DFT results

r2SCAN meta-GGA run on MnCo5Al6 [Cmmm] finished: formation energy = -0.47 eV/atom
r2SCAN meta-GGA run on Ca2Zn3Al [P6_3/mmc, No. 194] finished: formation energy = -0.33 eV/atom
r2SCAN meta-GGA run on FeAl [Imma, No. 74] finished: formation energy = -0.24 eV/atom [experiment: FeAl (B2, Pm-3m): formation enthalpy -50 kJ/mol]
r2SCAN meta-GGA run on Cs5Au2Po [I4/mcm] finished: formation energy = -0.61 eV/atom
r²SCAN+rVV10 run on C14H12ClNO2S [P-1, No. 2] finished: formation energy = -0.16 eV/atom
r²SCAN+rVV10 run on YSeCl [Pmmn] finished: formation energy = -2.41 eV/atom
r²SCAN+rVV10 run on CsPb(BF4)Br2 [P-4m2, No. 115] finished: formation energy = -2.52 eV/atom
r²SCAN+U run on Rb2WF7 [Pmn2_1, No. 31] finished: formation energy = -3.01 eV/atom
r²SCAN+rVV10 run on K3YBi2Se6 [C2/m, No. 12] finished: formation energy = -1.30 eV/atom
r2SCAN meta-GGA run on Mg2NiIn3 [Cmcm] finished: formation energy = -0.12 eV/atom
r²SCAN+rVV10 run on Ba2Au3SnSb4 [P-4m2, No. 115] finished: formation energy = -0.58 eV/atom
r²SCAN+rVV10 run on C22H30O6S2 [P-1] finished: formation energy = -0.22 eV/atom
r²SCAN+U run on BaLuCo4O7 [Cc] finished: formation energy = -2.04 eV/atom
r2SCAN meta-GGA run on Y5Cu3 [P4/mmm, No. 123] finished: formation energy = -0.14 eV/atom
r²SCAN+rVV10 run on C2H10N12O [P-1, No. 2] finished: formation energy = -0.01 eV/atom
r2SCAN meta-GGA run on LaGdTl6 [P4/mmm, No. 123] finished: formation energy = -0.37 eV/atom
r²SCAN+rVV10 run on Tl2Ca2USe6 [C2/m, No. 12] finished: formation energy = -1.36 eV/atom
r2SCAN meta-GGA run on RhPSe [P2_1/c, No. 14] finished: formation energy = -0.73 eV/atom
r2SCAN meta-GGA run on PdAg5Au4 [P4/mmm] finished: formation energy = -0.08 eV/atom
r2SCAN meta-GGA run on Hf9InAl2 [P4/mmm] finished: formation energy = -0.22 eV/atom
r²SCAN+rVV10 run on Rb2MoS4 [Pnma, No. 62] finished: formation energy = -1.14 eV/atom
r2SCAN meta-GGA run on Au14InGe [Amm2, No. 38] finished: formation energy = 0.01 eV/atom
r2SCAN meta-GGA run on BaHf2N3 [Immm, No. 71] finished: formation energy = -1.65 eV/atom
r2SCAN meta-GGA run on Y3Zn [P4/mmm, No. 123] finished: formation energy = -0.15 eV/atom
r2SCAN meta-GGA run on Ba2Au6InGe [C2/m, No. 12] finished: formation energy = -0.52 eV/atom
r²SCAN+U run on NpNbO4 [C2/c, No. 15] finished: formation energy = -3.34 eV/atom
r2SCAN meta-GGA run on SmRh3B [Pm-3m, No. 221] finished: formation energy = -0.80 eV/atom
r²SCAN+rVV10 run on CdPuO2(TeO3)2 [C2/m, No. 12] finished: formation energy = -1.72 eV/atom
r2SCAN meta-GGA run on Ti3VRh12 [P4/mmm] finished: formation energy = -0.61 eV/atom
r2SCAN meta-GGA run on Rb3TiOF5 [I4mm, No. 107] finished: formation energy = -3.25 eV/atom
r2SCAN meta-GGA run on Ba3Y2ReO9 [P-3m1, No. 164] finished: formation energy = -3.07 eV/atom
r2SCAN meta-GGA run on Cu2TiAl [P6_3/mmc, No. 194] finished: formation energy = -0.28 eV/atom